| Formula | Symmetry | System | Theory | Remark | Result |
|---|---|---|---|---|---|
| Hf2TiS2Se4 | P-3m1 | neutral Ti-on-Hf antisite (Ti_Hf), 36-atom simulation cell, with respect to the elemental phases | PET-OMat-S (machine-learned potential) | doubtful: it includes the strain energy of another functional's geometry | defect formation enthalpy ΔHf 0.61 eV |
| Ti2ZnAl2Ga | P2/m | - | DFT-PBEsol | - | average volume per atom 15.2 A^3/atom |
| WRhPt | I4mm | - | DFT-PBEsol | - | formation energy per atom -0.25 eV/atom |
| YInO3 | P63cm | Ba substituting for Y (site 2 of 2), 1 in 6 | DFT (r2SCAN) | - | net spin magnetization integrated over the cell 1.001 μB; maximum local spin moment 0.091 μB |
| V2Al2B | Amm2 | - | PET-MAD-S 1.6 (machine-learned potential) | doubtful: the cell and its end members may not have kept one structure | ΔE_mix vs. Cmcm V2B3 and Cmcm V2Al3 243.9 meV/atom |
| Se | Cmcm | - | DFT (r2SCAN) | - | electronic density of states near the Fermi level (within about 0.2 eV) 0.260 states/eV per atom |
| ErCo2Si2 | I4/mmm | (100) facet, t_film = 7.6 Å | DFT-PBEsol | - | electronic density of states near the Fermi level (within about 0.2 eV) 1.882 states/eV per atom; spin polarization near the Fermi level -64.86 %; maximum local spin moment 2.597 μB |
| RuAl5 | I4/mcm | neutral Al vacancy defect (Vac_Al) (2-fold site), simulation box of 24 atoms | LAK | - | electronic density of states near the Fermi level (within about 0.4 eV) 0.440 states/eV per atom |
| Y2Sc2BBr5 | C2/m | Se-for-Br substitution (Se_Br) (next to 3 Sc and 1 Y), substituted fraction x = 1/15 | PET-OMAD-S (machine-learned potential) | - | substitutional energy -0.07 eV |
| Zn4HfSnO8 | P2/m | - | RS-DDH | - | theoretical maximum bandgap in the neighbourhood of the Fermi energy 4.045 eV; theoretical ε(lowest unoccupied) − ε(highest occupied) 4.045 eV |
| CaLaPdCu | F-43m | - | BLYP | - | electronic density of states near the Fermi level (within about 0.4 eV) 0.664 states/eV per atom |
| CaZn4Al2 | I4/mmm | neutral Ca vacancy defect (Vac_Ca), simulation box of 28 atoms | DFT-PBEsol | - | electronic density of states near the Fermi level (within about 0.4 eV) 0.340 states/eV per atom |
| Y3ScC2Se2 | P3m1 | (11-20) facet, t_film = 9.1 Å | DFT (r2SCAN) | - | surface energy 1.40 J m-2 |
| Rb2Cu2ZrS4 | C2/m | (010) surface, 3.8 Å film | DFT-PBEsol | - | theoretical E_gap 1.96 eV |
| ZrCo3Ni3Ge6 | P31m | neutral Ni vacancy defect (Vac_Ni), simulation box of 39 atoms | DFT (r2SCAN) | - | average outward displacement of the defect's nearest neighbors -0.042 Å; largest atomic shift in the host crystal 0.093 Å |
| Y3IrRhPtZn3 | P3 | neutral interstitial Rh (Rh_i), 27-atom simulation cell, with respect to the elemental phases | optB88-vdW | doubtful: it includes the strain energy of another functional's geometry | defect formation enthalpy ΔHf 1.64 eV |